Calculated properties

We ran ωB97M-V/C-PCM//B3LYP-D4 on the oxidation of the Si-Si bond in the silicon cluster model SiH2(SiH3)-SiH3 by Br2 in aqueous solution (oxidation in a single elementary step, 1 molar etchant, 3 more waters included explicitly) (remark: this method missed its lab check) and found that its Gibbs energy of the reactant complex relative to the separated reactants (25 °C) is 35.3 kJ/mol, its Gibbs energy of the transition state relative to the separated reactants (Si-Br forms, Si-O forms, Si-Si breaks and Br-Br breaks, 25 °C) is 87.9 kJ/mol and its Gibbs energy of the product complex relative to the separated reactants (25 °C) is -277.1 kJ/mol.
When gaseous Si(iBu)F3 (name: trifluoro(isobutyl)silane) is calculated with ωB97M-V//ωB97X-D3(BJ) (remark: the ion is at best metastable; a dipole-bound anion wouldn't show in this basis), the adiabatic electron affinity is -0.86 eV.